r2SCAN+rVV10 predicts that Sn₂TiO₄ [P4₂/mbc] has a conduction-band density of states effective mass of 1.93 mₑ, a hole DOS mass of 2.75 mₑ, a smallest vertical gap to the next band up among states near the conduction band edge of 0.03 eV, a smallest principal value of the conduction-band effective mass tensor of 1.08 mₑ, an effective electron mass m_n* in the direction of largest mass of 3.70 mₑ and a magnitude of the exchange splitting of the conduction band edge of 0.00 eV.
r2SCAN+rVV10 predicts that CdBe2Te3 [Fdd2] has a conduction-band density of states effective mass of 0.66 mₑ, a hole DOS mass of 0.83 mₑ, a smallest vertical gap to the next band up among states near the conduction band edge of 0.16 eV, a smallest principal value of the conduction-band effective mass tensor of 0.28 mₑ, an effective electron mass m_n* in the direction of largest mass of 2.39 mₑ and a magnitude of the exchange splitting of the conduction band edge of 0.00 eV.
r2SCAN predicts that MgTeO₄ [P2/c] has a conduction-band density of states effective mass of 0.39 mₑ, a hole DOS mass of 5.82 mₑ, a smallest vertical gap to the next band up among states near the conduction band edge of 2.24 eV, a smallest principal value of the conduction-band effective mass tensor of 0.36 mₑ, an effective electron mass m_n* in the direction of largest mass of 0.48 mₑ and a magnitude of the exchange splitting of the conduction band edge of 0.00 eV.
r2SCAN+rVV10, without spin-orbit coupling, at 300 K predicts that Zn3TeS2 [Cc] has a conduction-band density of states effective mass of 0.17 mₑ and a hole DOS mass of 1.02 mₑ.
r2SCAN+rVV10, without spin-orbit coupling, at 300 K predicts that ZnCaSe₂ [P-4m2] has a conduction-band density of states effective mass of 0.22 mₑ and a hole DOS mass of 3.64 mₑ.
r2SCAN gives GaHg₂CuS₄ [I-4] a conduction-band density of states effective mass of 0.05 mₑ, a hole DOS mass of 1.96 mₑ, a smallest vertical gap to the next band up among states near the conduction band edge of 2.08 eV, a smallest principal value of the conduction-band effective mass tensor of 0.06 mₑ, an effective electron mass m_n* in the direction of largest mass of 0.07 mₑ and a magnitude of the exchange splitting of the conduction band edge of 0.00 eV.